crystal  system  theory  remark  result
m-Hf$_{0.5}$Zr$_{0.5}$O$_{2}$ (001) slab in vacuum (P21/c, 6 cation layers)  Hf and Zr in alternate planes, 2×1 cell, bare, doped with 1 Ge for Hf per 53 Å² cell, dopants in the middle layers  LDA on r2SCAN+rVV10 geometries  not checked against measurements; its sign can depend on which middle layer the dopants took  doping-induced change in the vacuum-level step (face with the higher undoped vacuum level minus face with the lower) 0.16 eV
a free-standing (001) film of 6 cation layers cut from polar orthorhombic (Pca21) HfO2  polar axis c, 1×2 cell, with 2 × (OH⁻ added on the positive face and H⁺ added on the negative face), doped with 1 N for O and 1 F for O per 52 Å² cell, dopants in the outermost cation layer at the polarization's positive face  LDA on r2SCAN+rVV10 geometries  not checked against measurements; includes a lasting rearrangement of the host; sensitive to the arrangement of H  ΔE$_{vac}$(doped) − ΔE$_{vac}$(undoped) with ΔE$_{vac}$ taken as positive minus negative polar face -0.56 eV